First-principles data

formula  space group  theory  result
Sc₅HfC₄  #12  r²SCAN  EFG tensor eigenvalue Vzz for Hf -3.37 ×10²¹ V/m²; EFG asymmetry (Hf) 0.20; magnitude of CQ(Hf) 275 MHz; highest-frequency Hf NQR line 58.6 MHz
NiTiAsO6  P-31c  r2SCAN+U  EFG tensor eigenvalue Vzz for O 8.95 ×10²¹ V/m²; EFG asymmetry (O) 0.48; magnitude of CQ(O) 5.54 MHz; highest-frequency O NQR line 1.60 MHz